Computed values

When a single Be atom inserted into an organosilicate glass network (SiCOH) with a 2:3 ratio of methyl groups to Si atoms (0 charge state, average over supercells) is calculated with DFT (r2SCAN) (remark: the glass is a bond-switching model), the Q_Bader(Be) at the initial minimum of the migration path is 1.73 e, the M_tot at the migration IS is 0.0 μB, the first-neighbor distance of Be at the starting point of the migration path is 1.42 Å and the lattice strain energy of the amorphous network before the migration jump is 7.41 eV.